Computed values

ωB97M-V/SMD//B3LYP-D4 predicts that the second transition state (TS2) on the pathway in which HF₂⁻ attacks In(OH)F(H₂O)-OIn(OH)₂(H₂O) (a cluster representing In₂O₃) in water and breaks its In–O bond (3 further explicit waters, etchant at 1 mol/L, a path on which the metal first binds the new group; at this point: In-O breaks) has a Wiberg bond index (WBI) for the In-O bond to the departing group of 0.08, a partial charge on the central In from IAO population analysis of 1.63 e and an IAO charge on the leaving O of -0.93 e.